Calculated properties

DFT (r2SCAN) predicts that HfSc₂PdCu₂Zn₃ [Amm2, No. 38] ((001) plane strained biaxially by +1.5%) has a DOS within ~0.2 eV of EF of 0.718 states/eV per atom, a strain energy of 2.940 meV per atom and a mean in-plane stress σ∥ (positive = tensile) of 1.820 GPa.